Computed values

Zr4Fe7Co (P-3m1) | r2SCAN | density: 7.56 g/cm³ | energy above competing phases: 8 meV/atom | cohesive energy: 5.22 eV/atom | states at Fermi level: 0.62 per eV per atom